{"formula": "LuFe₂Ga₂Al", "sg": "P6/mmm", "xc": "PBE", "magnetic moment [μ_B/atom]": 0.51}
{"formula": "Cs₂LiMoF₆", "sg": "Fm3̄m", "xc": "RPBE", "magnetic moment [μ_B/atom]": 0.30}